{"formula": "C2H6N4Se2", "sg": "P2_1/c, no. 14", "xc": "HSE06+D3", "computed smallest direct gap [eV]": 2.189}
{"formula": "BaYCuS3", "sg": "Cmcm", "xc": "DFT-HSE06", "computed band gap [eV]": 2.14}
{"formula": "α-cristobalite SiO2", "case": "under +4.5% shear between [001] and [100]", "expt.": "SiO2 (amorphous): electron mass = 0.5 m_e (film, tunnelling effective mass, thermally grown thin oxide, Fowler-Nordheim tunnelling)", "xc": "mBEEF", "electron effective mass [electron masses]": 0.56}
{"formula": "CaSbO3", "sg": "C2/m, no. 12", "xc": "MACE-MPA-0 (machine-learned potential)", "bulk modulus [GPa]": 122}
{"formula": "C4H3N3", "sg": "Pc", "case": "+4.5% uniaxial strain along [001]", "xc": "rVV10", "computed band gap [eV]": 4.09}
{"formula": "In5AlAs2P4", "sg": "P1, no. 1", "case": "under biaxial strain of +1% in the (010) plane", "xc": "DFT-PBEsol", "hole mass (harmonic mean over directions) [m_e]": 0.138, "energy relative to the unstrained cell [meV/atom]": 1.473, "mean in-plane stress, positive in tension [GPa]": 1.070}
{"formula": "Cu2MoCl6", "sg": "R-3, no. 148", "case": "under biaxial strain of +0.75% in the (0001) plane", "xc": "r2SCAN+D3(BJ)", "volume [Å³ per atom]": 21.7}
{"formula": "SrCu2CdSb2", "sg": "P-3m1, no. 164", "xc": "DFT-PBEsol", "density of states within about 0.2 eV of the Fermi level [states/eV per atom]": 0.172, "elastic constant C11 [GPa]": 122.4, "elastic constant C12 [GPa]": 64.83, "elastic constant C13 [GPa]": 34.73, "elastic constant C33 [GPa]": 77.80, "elastic constant C44 [GPa]": 0.47}
{"formula": "CdZn7S8", "sg": "P3m1, no. 156", "xc": "DFT-PBEsol", "volume [Å³ per atom]": 19.9}
{"formula": "Ru4Cu", "sg": "I4/m, no. 87", "case": "under +3.6% shear between [100] and [001]", "xc": "DFT-r2SCAN", "density of states within about 0.2 eV of the Fermi level [states/eV per atom]": 1.193, "energy relative to the unstrained cell [meV/atom]": 9.125, "shear stress [GPa]": 6.027}
{"formula": "Zn2SeTe", "sg": "R3m, no. 160", "case": "R3m chemical order, 50% hetero-pairs", "xc": "Stillinger-Weber (force field)", "volume [Å³ per atom]": 25.6}
{"formula": "WMo2TaO8", "sg": "P2/m", "case": "+1.12% shear strain between [100] and [001]", "xc": "DFT-r2SCAN", "mean distance to the nearest neighbour [Å]": 1.981, "shortest distance from Ta to its first shell of neighbours [Å]": 2.009, "longest distance from Ta to its first shell of neighbours [Å]": 2.022}
{"formula": "Be2Zn5S7", "sg": "R3m, no. 160", "xc": "DFT-PBEsol", "electron effective mass [electron masses]": 0.24}
{"formula": "Mn4Fe5Si3", "sg": "Imm2, no. 44", "xc": "HISS", "magnetic moment [μB per atom]": 2.50}
{"formula": "Ni3In2Te2", "sg": "C2/m, no. 12", "case": "(100)-plane biaxial strain: +1.5%, cell clamped out of plane", "xc": "DFT-r2SCAN", "mean distance to the nearest neighbour [Å]": 2.562, "shortest distance from In to its first shell of neighbours [Å]": 2.684, "longest distance from In to its first shell of neighbours [Å]": 2.714}
{"formula": "PTeF3", "sg": "Pmn2_1, no. 31", "case": "external pressure of 8 GPa", "xc": "AK13", "computed band gap [eV]": 3.08}